First-principles data

* ordered Cs0.2K0.8Cl (Immm): DFT (r2SCAN) static dielectric constant κ 5.6
* As2Se3 (P-3m1), (0001)-plane biaxial strain: +2.4%, cell clamped out of plane: rev-vdW-DF2 (remark: without LO-TO splitting) highest-frequency Γ mode without LO–TO splitting 234 1/cm
* KNaCdSnS4 (I-4): DFT (LDA) mean atomic volume 25.0 Å3/atom
* In4NAs3 (Pmm2): hybrid DFT (HSE06) mean atomic volume 24.6 Å3/atom
* CdNb2O6 (C2/m): DFT (PBEsol) (remark: without LO-TO splitting) highest-frequency Γ mode without LO–TO splitting 831 1/cm
* Sr4PbSe5 (I4/m), in the Sr4PbS5 lattice: DFT (r2SCAN) static dielectric constant κ 14.9
* OsOBr2 (Immm): DFT (LDA) (remark: doubtful: it includes the strain energy of another functional's geometry) formation energy from the elements -0.83 eV/atom
* ordered Mg0.5Zn0.5Cu (Fm-3m), in the MgAg2Zn lattice: DFT (PBEsol) electronic DOS in a window of about ±0.2 eV centered on the Fermi energy 0.295 states/eV per atom, average vF 11.82 10⁵ m/s, GH 9.49 GPa, Hill Young's modulus EH 26.22 GPa, stiffness matrix element C11 44.62 GPa, stiffness matrix element C12 33.18 GPa
* TaAl (Cmmm): DFT (PBEsol) bulk modulus B0 167 GPa
* NiSnSb (F-43m): N12 electronic DOS in a window of about ±0.2 eV centered on the Fermi energy 0.606 states/eV per atom, average vF 6.954 10⁵ m/s
* ScIn2YN4 (C2/m): DFT (PBEsol) theoretical band gap Eg 1.92 eV
* Fr2NaGaF6 (Fm-3m): DFT (PBEsol) bulk modulus B0 40 GPa
* NaLiTe (F-43m): HSE12s theoretical band gap Eg 3.30 eV
* Ba2FeTaO6 (Fm-3m), in the Ba2AlTaO6 lattice: PBEsol+DMFT max. long-lived d moment (PM state) 4.678 Bohr magnetons, largest instantaneous d-electron local moment 4.708 Bohr magnetons
* TiSiO4 (F-43m): DFT (PBEsol) static dielectric constant κ 4.9 [experiment: Ti0.5Si0.5O2 (alloy): static permittivity = 23 (sol-gel film calcined at 600 C, 0.5 kHz to 13 MHz, approximate)]
* Ba4SeS2Te (Pmmm), +0.5% uniaxial deformation along [001]: DFT (PBEsol) mean atomic volume 35.3 Å3/atom